DFT results

* NaGeO(AsO4) [Pna21]: r²SCAN ρ_calc 4.12 g cm⁻³, formation energy with respect to competing phases 18 meV atom⁻¹, atomization energy per atom 4.44 eV/atom
* LiNiRhF6 [P42nm]: PBE volume 11.5 A^3/atom
* CsFeO2 [No. 227]: r²SCAN linear response, Monte Carlo linear-response Néel temperature TN 1153 K
* Li2Ni4Al3Sn [No. 160]: r²SCAN formation energy from the elements -0.47 eV/atom
* Rh3Sn [No. 139]: PBE volume 15.5 A^3/atom
* InGaS2 [No. 10]: r²SCAN volume 24.5 A^3/atom
* ThPb [No. 63]: r²SCAN ρ_calc 11.41 g cm⁻³, formation energy with respect to competing phases 54 meV atom⁻¹, atomization energy per atom 4.81 eV/atom, density of states at the Fermi level 0.41 per eV per atom; vs lab value: ThPb (tetragonal, related to α-ThSi2, I41/amd): density = 12.51 g/cm³ (X-ray density, X-ray powder diffraction)
* KSr3VAs4 [No. 160]: PBE volume 30.1 A^3/atom
* LaRhSiH [No. 129]: r²SCAN magnetic moment 0.00 μB/atom
* PaCuAs2 [No. 129]: r²SCAN largest local moment 0.66 μ_B, μ0M 0.00 T, absolute value of the spin polarization at EF 0.0 %, energy of the lowest non-ferromagnetic order relative to the ferromagnetic state -6 meV per magnetic atom
* Mn2Ir4ZnGa [No. 123]: r²SCAN volume 13.8 A^3/atom
* ThMn2AlGe [No. 107]: PBE largest local moment 2.72 μ_B, μ0M 0.00 T, absolute value of the spin polarization at EF 0.0 %, energy of the lowest non-ferromagnetic order relative to the ferromagnetic state -12 meV per magnetic atom